DFT results

Sc2InAl2N5 (R3m), neutral In vacancy, 40-atom cell, from the pure elements by SevenNet-l3i5+D3(BJ) (machine-learned potential) -> formation energy 2.96 eV
trigonal Se7TeW4 (P3m1, No. 156), neutral tungsten vacancy (site 2 of 4), 36-atom simulation cell, with respect to the elemental phases by DFT (LDA) (remark: doubtful: it includes the strain energy of another functional's geometry) -> formation energy 5.11 eV
monoclinic CuP2 (P21/c, No. 14), neutral copper vacancy, 24-site supercell, μ_P at the P-rich limit by DFT-PBEsol -> formation energy 0.52 eV
Cd2ZnS2Se (I-4m2), neutral Se vacancy, 30-atom cell, from the pure elements by DFT (LDA) -> formation energy 2.27 eV